Calculated properties

Crystal & Space group & Case & Method & Remark & Result \\
\hline
SrCaAu2 & Amm2 & - & LDA & - & N(E) within ~0.2 eV of E$_{F}$ 0.586 states/eV per atom; mean Fermi speed 5.187 10⁵ m/s \\
C3 Ge1 Sn1 Zr3 & Amm2, no. 38 & in the unit cell of GeTa$_{3}$C$_{3}$Sn & HISS & - & N(E) within ~0.2 eV of E$_{F}$ 0.247 states/eV per atom \\
AgGaSe$_{2}$ (silver gallium selenide) & Pmn2$_{1}$, no. 31 & - & optB88-vdW & - & N(E) within ~0.2 eV of E$_{F}$ 0.056 states/eV per atom \\
YPt$_{2}$Cu intermetallic & P4/mmm, no. 123 & in the unit cell of YPt$_{2}$Pd & HSE06 & - & N(E) within ~0.2 eV of E$_{F}$ 0.165 states/eV per atom; mean Fermi speed 8.228 10⁵ m/s \\
La2ScSnN & P4/mmm & - & PBEsol & doubtful: the average over energy may be far from the value at the Fermi level itself, and can even change the other way & N(E) within ~0.2 eV of E$_{F}$ 0.892 states/eV per atom \\
V$_{3}$Ge (vanadium germanide) & P4/mmm, no. 123 & - & WC & - & N(E) within ~0.2 eV of E$_{F}$ 1.014 states/eV per atom; mean Fermi speed 2.202 10⁵ m/s \\
Ba$_{2}$Sb (barium antimonide) & Fm$\bar{3}$m, no. 225 & in the unit cell of Ba$_{2}$As & LDA & - & N(E) within ~0.2 eV of E$_{F}$ 0.936 states/eV per atom; mean Fermi speed 3.087 10⁵ m/s \\
C1 Nb1 Sn1 V1 & P$\bar{3}$m1, no. 164 & - & LDA & - & N(E) within ~0.2 eV of E$_{F}$ 0.569 states/eV per atom \\
AgYAl$_{4}$ intermetallic & Immm, no. 71 & in the unit cell of MgYAl$_{4}$ & rVV10 & - & N(E) within ~0.2 eV of E$_{F}$ 0.437 states/eV per atom \\
Zr$_{2}$ZnN (zirconium zinc nitride) & R$\bar{3}$m, no. 166 & - & PBEsol & - & N(E) within ~0.2 eV of E$_{F}$ 0.577 states/eV per atom; mean Fermi speed 3.463 10⁵ m/s; arithmetic mean of the Voigt and Reuss shear moduli 59.45 GPa; isotropic Young's modulus in the Voigt–Reuss–Hill (VRH) scheme 155.6 GPa; c$_{11}$ 268.6 GPa; c$_{12}$ 67.00 GPa \\
As1 La1 Ru2 Si1 & I4mm, no. 107 & - & HISS & - & N(E) within ~0.2 eV of E$_{F}$ 0.309 states/eV per atom; arithmetic mean of the Voigt and Reuss shear moduli 100.5 GPa; isotropic Young's modulus in the Voigt–Reuss–Hill (VRH) scheme 243.6 GPa; c$_{11}$ 315.5 GPa; c$_{12}$ 103.8 GPa; c$_{13}$ 76.83 GPa \\
MnP-type NiGe & - & under biaxial strain of +1.6% in the (010) plane & r2SCAN & - & N(E) within ~0.2 eV of E$_{F}$ 0.317 states/eV per atom; strain energy per atom 2.886 meV per atom; average in-plane stress (tensile positive) 2.201 GPa \\
HfTaWMo intermetallic & Pm, no. 6 & - & PBEsol & - & N(E) within ~0.2 eV of E$_{F}$ 0.967 states/eV per atom; mean Fermi speed 4.417 10⁵ m/s; arithmetic mean of the Voigt and Reuss shear moduli 66.34 GPa; isotropic Young's modulus in the Voigt–Reuss–Hill (VRH) scheme 180.1 GPa; direction-averaged Drude plasma frequency 6.382 eV; orientationally averaged ρλ figure of merit 6.975 10⁻¹⁶ Ω m² \\
La$_{2}$Rh$_{3}$Ge (lanthanum rhodium germanide) & R$\bar{3}$m, no. 166 & under biaxial strain of -1.5% in the (0001) plane & HSEsol & - & N(E) within ~0.2 eV of E$_{F}$ 0.409 states/eV per atom; strain energy per atom 5.570 meV per atom; average in-plane stress (tensile positive) -3.288 GPa \\
Ti$_{4}$ZnInO$_{2}$ (titanium zinc indium oxide) & P$\bar{6}$m2, no. 187 & under biaxial strain of +1.2% in the (10$\bar{1}$0) plane & r2SCAN & - & N(E) within ~0.2 eV of E$_{F}$ 0.683 states/eV per atom; strain energy per atom 3.296 meV per atom; average in-plane stress (tensile positive) 3.203 GPa \\
Zr2HfIn3 & P4/mmm & - & WC & - & N(E) within ~0.2 eV of E$_{F}$ 0.641 states/eV per atom \\
Ti$_{2}$Pt$_{3}$ intermetallic & C2/m, no. 12 & - & WC & - & N(E) within ~0.2 eV of E$_{F}$ 0.847 states/eV per atom \\
Sc2NbZn & P4/mmm & on the lattice of Sc2ZrZn & HSE06 & - & N(E) within ~0.2 eV of E$_{F}$ 0.639 states/eV per atom; mean Fermi speed 3.864 10⁵ m/s \\
TiMoRu$_{3}$Ni$_{3}$ intermetallic & P4mm, no. 99 & - & revTPSS & - & N(E) within ~0.2 eV of E$_{F}$ 0.753 states/eV per atom \\
Ba$_{2}$SnNbO$_{6}$ (barium tin niobium oxide) & Fm$\bar{3}$m, no. 225 & in the unit cell of Ba$_{2}$SnBiO$_{6}$ & LDA (VWN) & - & N(E) within ~0.2 eV of E$_{F}$ 0.190 states/eV per atom \\
Ta$_{3}$Sb$_{2}$ (tantalum antimonide) & R$\bar{3}$m, no. 166 & in the unit cell of Sc$_{3}$Sb$_{2}$ & LDA & - & N(E) within ~0.2 eV of E$_{F}$ 0.734 states/eV per atom \\
LaMgAuAg intermetallic & R3m, no. 160 & - & r2SCAN & - & N(E) within ~0.2 eV of E$_{F}$ 0.663 states/eV per atom; mean Fermi speed 5.154 10⁵ m/s; direction-averaged Drude plasma frequency 5.055 eV; ω$_{p}$ (basal plane) 5.617 eV; Drude plasma energy ħω_p along the c axis 3.684 eV; orientationally averaged ρλ figure of merit 12.10 10⁻¹⁶ Ω m² \\
Ge1 Hf1 N2 O1 & I4mm, no. 107 & in the unit cell of HfZrN$_{2}$O & MS2 & - & N(E) within ~0.2 eV of E$_{F}$ 0.074 states/eV per atom \\
Ti$_{2}$InN (titanium indium nitride) & R3m, no. 160 & - & LDA & - & N(E) within ~0.2 eV of E$_{F}$ 0.584 states/eV per atom; mean Fermi speed 2.560 10⁵ m/s \\